Calculated properties

Calculations on Hf4NbMoN6 in Amm2 with DFT (PBEsol) yield an electronic DOS in a window of about ±0.4 eV centered on the Fermi energy of 0.335 states/eV per atom, a Hill-averaged shear modulus G$_H$ of 169.4 GPa, an isotropic Young's modulus in the Voigt–Reuss–Hill (VRH) scheme of 427.0 GPa, an isotropic Poisson ratio (VRH) of 0.261, a longitudinal wave velocity of the polycrystalline aggregate of 6.478 km s⁻¹ and a polycrystalline transverse sound velocity of 3.687 km s⁻¹.

With r2SCAN meta-GGA, we obtain for triclinic Cd$_2$Ge$_2$PBi$_2$As in #1 an electronic DOS in a window of about ±0.4 eV centered on the Fermi energy of 0.100 states/eV per atom.

Calculations on orthorhombic Ni$_6$Cu$_5$Al in #71 (-1% uniaxial strain along [010]) with DFT (PBEsol) yield an electronic DOS in a window of about ±0.4 eV centered on the Fermi energy of 1.097 states/eV per atom, a strain-induced change in total energy of 0.258 meV atom⁻¹ and a uniaxial tensile stress (negative in compression) of -0.691 GPa.

With r²SCAN+rVV10, we obtain for triclinic WSn$_2$S$_4$Se$_2$ in #2 (C2/m order) an electronic DOS in a window of about ±0.4 eV centered on the Fermi energy of 0.397 states/eV per atom.

Calculations on monoclinic MnV$_5$B$_8$ in #5 with HSE06 hybrid DFT yield an electronic DOS in a window of about ±0.4 eV centered on the Fermi energy of 0.239 states/eV per atom, a spin polarization near the Fermi level of -0.07 % and a largest on-site spin moment of 3.019 μB.

Calculations on orthorhombic Nb$_4$VB$_6$ in #65 with DFT (PBEsol) yield an electronic DOS in a window of about ±0.4 eV centered on the Fermi energy of 0.332 states/eV per atom.

Calculations on rhombohedral Nb$_6$Pt$_7$ in #166 with vdW-DF2 yield an electronic DOS in a window of about ±0.4 eV centered on the Fermi energy of 0.903 states/eV per atom.

With r2SCAN meta-GGA, we obtain for La3Pd4Ga4 in Immm (on the lattice of La3Pd4Si4) an electronic DOS in a window of about ±0.4 eV centered on the Fermi energy of 0.708 states/eV per atom.

With optPBE-vdW, we obtain for orthorhombic YMnFeSi$_2$ in #22 (I-4m2 order) an electronic DOS in a window of about ±0.4 eV centered on the Fermi energy of 0.653 states/eV per atom, a spin polarization near the Fermi level of -28.67 % and a largest on-site spin moment of 2.078 μB.

Calculations on triclinic Cu$_2$HgGeS$_4$ in #1 with r2SCAN meta-GGA yield an electronic DOS in a window of about ±0.4 eV centered on the Fermi energy of 0.184 states/eV per atom and an energy difference ΔE with respect to the I$\bar{4}$2m ordered configuration of 87.99 meV atom⁻¹.

With r2SCAN meta-GGA, we obtain for Y6CSb2S3 in C2/m an electronic DOS in a window of about ±0.4 eV centered on the Fermi energy of 0.292 states/eV per atom.

Calculations on rhombohedral gallium (Ga) in #166 (-0.75% biaxial strain in the (0001) plane) with BEEF-vdW yield an electronic DOS in a window of about ±0.4 eV centered on the Fermi energy of 0.339 states/eV per atom and a mean in-plane stress σ$_∥$ (positive = tensile) of -0.621 GPa.

With LDA (VWN), we obtain for orthorhombic FeNi$_7$B$_4$ in #35 (+4.5% shear strain between [001] and [010]) an electronic DOS in a window of about ±0.4 eV centered on the Fermi energy of 0.713 states/eV per atom, a spin polarization near the Fermi level of -9.26 % and a largest on-site spin moment of 1.406 μB.

Calculations on monoclinic Fe$_3$Al$_4$ in #12 with DFT (PBEsol) yield an electronic DOS in a window of about ±0.4 eV centered on the Fermi energy of 0.717 states/eV per atom and a largest on-site spin moment of 1.463 μB.

With MS-PBEl, we obtain for monoclinic Pb$_5$Se$_5$O in #12 an electronic DOS in a window of about ±0.4 eV centered on the Fermi energy of 0.426 states/eV per atom.

Calculations on monoclinic La$_2$Pd$_3$PtAgGa$_3$ in #8 with r2SCAN meta-GGA (remark: doubtful: it relaxed to a cell whose proportions differ from the given one's by over 8%) yield an electronic DOS in a window of about ±0.4 eV centered on the Fermi energy of 0.561 states/eV per atom.